HSE03 gives orthorhombic SrAu<sub>2</sub>GaSn in No. 44 a density of states within about 0.2 eV of the Fermi level of 0.418 states/eV per atom.